## PuRu3C (Pm-3m)
LDA results
density of states within about 0.2 eV of the Fermi energy: 2.025 states/eV per atom
DOS spin polarization near E$_F$: 79.46 %
maximum local spin moment: 4.145 μ_B

## AlHf$_2$Zn (#47)
SOGGA results
density of states within about 0.2 eV of the Fermi energy: 0.690 states/eV per atom
Fermi-surface average of v$_F$: 3.551 10⁵ m/s

## CGe$_3$Si$_2$ (#156)
mBEEF results
density of states within about 0.2 eV of the Fermi energy: 0.069 states/eV per atom

## Rh4Ir (R-3m)
HSE06 results
density of states within about 0.2 eV of the Fermi energy: 0.882 states/eV per atom

## Al$_5$CuNi$_2$ (#3), at the lattice parameters of Ni$_2$AgAl$_5$
PBEsol results
density of states within about 0.2 eV of the Fermi energy: 0.345 states/eV per atom

## manganese(III) sulfide (#167)
PBEsol results
density of states within about 0.2 eV of the Fermi energy: 0.555 states/eV per atom
maximum local spin moment: 2.071 μ_B

## FeGa$_4$Sc$_2$Sn$_2$ (#139), (001) plane strained biaxially by +0.75%
OFR2 results
remark: doubtful
density of states within about 0.2 eV of the Fermi energy: 0.258 states/eV per atom

## CrN$_4$V$_2$W (#65)
N12 results
density of states within about 0.2 eV of the Fermi energy: 0.747 states/eV per atom
DOS spin polarization near E$_F$: -8.31 %
maximum local spin moment: 2.013 μ_B

## Sc4CP2 (I4/mmm)
r²SCAN+SOC results
density of states within about 0.2 eV of the Fermi energy: 0.801 states/eV per atom

## GaPd$_5$Zr (#123)
r²SCAN+SOC results
density of states within about 0.2 eV of the Fermi energy: 0.165 states/eV per atom

## Co$_2$Fe$_7$ (#164), (0001) plane strained biaxially by +1.5%
PBEsol+SOC results
density of states within about 0.2 eV of the Fermi energy: 0.628 states/eV per atom
maximum local spin moment: 2.564 μ_B
maximum absolute site-resolved orbital moment m$_{orb}$: 0.078 μ_B

## Lu$_3$O (#182)
r²SCAN+SOC results
density of states within about 0.2 eV of the Fermi energy: 0.960 states/eV per atom

## Au7Ni2 (P-31m), -1.5% uniaxial strain along [1-100]
OFR2 results
density of states within about 0.2 eV of the Fermi energy: 0.629 states/eV per atom

## AuBa$_2$Ca (#59), -2.4% biaxial strain in (100), no Poisson relaxation
LDA results
density of states within about 0.2 eV of the Fermi energy: 1.123 states/eV per atom

## Ag9Cu (C2/m), +2% uniaxial strain along [001]
optB88-vdW results
density of states within about 0.2 eV of the Fermi energy: 0.241 states/eV per atom

## Sr2CuPBi (P21/m)
HISS results
density of states within about 0.2 eV of the Fermi energy: 0.364 states/eV per atom